Formula  Symmetry  Functional  Volume [Å³/atom]
monoclinic FePuSi2  P21/m  DFT (r2SCAN)  16
TiZn  Fd-3m  DFT (r2SCAN)  16
orthorhombic PtSiS  Pca21  hybrid DFT (HSE06)  16
monoclinic Y2OBr2  C2/m  r2SCAN+rVV10  25
tetragonal Cu9KSi4  I4/mcm  DFT (r2SCAN)  14
BaY2O4  Pnma  r2SCAN+rVV10  15
hexagonal ordered K0.5Na0.5S  P63/mmc  r2SCAN+rVV10  26
orthorhombic Rh2NiTb2  Cmce  DFT (r2SCAN)  19